Computed values

| crystal | symmetry | theory | result |
|---|---|---|---|
| Hf₆BAs₂ | P-62m, hexagonal | r2SCAN meta-GGA | unscreened plasma frequency 2.62 eV; square root of the mean-square Fermi velocity 4.46 ×10⁵ m/s; figure of merit ρ_0λ 33.5 ×10⁻¹⁶ Ω m²; minimum plasma energy ħω_p 1.37 eV; largest principal plasma frequency 4.09 eV; best-axis ρλ 14.0 ×10⁻¹⁶ Ω m² |
| francium barium zinc fluoride (Fr₂BaZn₃F₁₂) | R-3m, rhombohedral | r2SCAN meta-GGA | unscreened plasma frequency 1.16 eV; square root of the mean-square Fermi velocity 1.89 ×10⁵ m/s; figure of merit ρ_0λ 72.6 ×10⁻¹⁶ Ω m²; minimum plasma energy ħω_p 0.18 eV; largest principal plasma frequency 1.41 eV; best-axis ρλ 48.9 ×10⁻¹⁶ Ω m² |
| Mg-Pd compound Mg₃Pd₄ | R-3, rhombohedral | r2SCAN meta-GGA | unscreened plasma frequency 4.66 eV; square root of the mean-square Fermi velocity 5.71 ×10⁵ m/s; figure of merit ρ_0λ 14.1 ×10⁻¹⁶ Ω m²; minimum plasma energy ħω_p 4.11 eV; largest principal plasma frequency 4.91 eV; best-axis ρλ 13.0 ×10⁻¹⁶ Ω m² |
| La-Ni-In compound LaNiIn₂ | Cmcm, orthorhombic | r2SCAN meta-GGA | unscreened plasma frequency 3.34 eV; square root of the mean-square Fermi velocity 3.92 ×10⁵ m/s; figure of merit ρ_0λ 18.9 ×10⁻¹⁶ Ω m²; minimum plasma energy ħω_p 3.13 eV; largest principal plasma frequency 3.70 eV; best-axis ρλ 14.8 ×10⁻¹⁶ Ω m² |
| scandium indium gallium oxide (Sc₄InGaO) | Cmcm, orthorhombic | r2SCAN meta-GGA | unscreened plasma frequency 1.34 eV; square root of the mean-square Fermi velocity 2.74 ×10⁵ m/s; figure of merit ρ_0λ 80.8 ×10⁻¹⁶ Ω m²; minimum plasma energy ħω_p 1.29 eV; largest principal plasma frequency 1.40 eV; best-axis ρλ 78.8 ×10⁻¹⁶ Ω m² |
| Bi₄As₃Se | Pm, monoclinic | r²SCAN+rVV10 | unscreened plasma frequency 4.41 eV; square root of the mean-square Fermi velocity 7.74 ×10⁵ m/s; figure of merit ρ_0λ 21.4 ×10⁻¹⁶ Ω m²; minimum plasma energy ħω_p 3.64 eV; largest principal plasma frequency 5.52 eV; best-axis ρλ 14.4 ×10⁻¹⁶ Ω m² |
| Ag-Au compound Ag₅Au | P-62m, hexagonal | r2SCAN meta-GGA | unscreened plasma frequency 8.08 eV; square root of the mean-square Fermi velocity 12.9 ×10⁵ m/s; figure of merit ρ_0λ 9.91 ×10⁻¹⁶ Ω m²; minimum plasma energy ħω_p 7.92 eV; largest principal plasma frequency 8.15 eV; best-axis ρλ 9.65 ×10⁻¹⁶ Ω m² |
| FePd2Pt3 | Cmmm | r2SCAN meta-GGA | unscreened plasma frequency 5.60 eV; square root of the mean-square Fermi velocity 5.27 ×10⁵ m/s; figure of merit ρ_0λ 9.64 ×10⁻¹⁶ Ω m²; minimum plasma energy ħω_p 4.58 eV; largest principal plasma frequency 6.26 eV; best-axis ρλ 7.81 ×10⁻¹⁶ Ω m² |
| Ba2MgPt4Zn3 | P-4m2 | r2SCAN meta-GGA | unscreened plasma frequency 3.81 eV; square root of the mean-square Fermi velocity 6.04 ×10⁵ m/s; figure of merit ρ_0λ 23.2 ×10⁻¹⁶ Ω m²; minimum plasma energy ħω_p 3.12 eV; largest principal plasma frequency 4.11 eV; best-axis ρλ 20.3 ×10⁻¹⁶ Ω m² |
| Zn-In-Bi compound Zn₂In₂Bi | P4/mbm, tetragonal | r2SCAN meta-GGA | unscreened plasma frequency 6.83 eV; square root of the mean-square Fermi velocity 10.9 ×10⁵ m/s; figure of merit ρ_0λ 11.9 ×10⁻¹⁶ Ω m²; minimum plasma energy ħω_p 6.69 eV; largest principal plasma frequency 6.90 eV; best-axis ρλ 11.7 ×10⁻¹⁶ Ω m² |
| indium hafnium nitride (InHf₄N₃) | P6₃/mmc, hexagonal | r2SCAN meta-GGA | unscreened plasma frequency 2.87 eV; square root of the mean-square Fermi velocity 4.44 ×10⁵ m/s; figure of merit ρ_0λ 28.3 ×10⁻¹⁶ Ω m²; minimum plasma energy ħω_p 2.86 eV; largest principal plasma frequency 2.87 eV; best-axis ρλ 28.0 ×10⁻¹⁶ Ω m² |
| AgSeF₆ | Fm-3m, cubic | r2SCAN meta-GGA | unscreened plasma frequency 2.68 eV; square root of the mean-square Fermi velocity 5.62 ×10⁵ m/s; figure of merit ρ_0λ 38.4 ×10⁻¹⁶ Ω m² |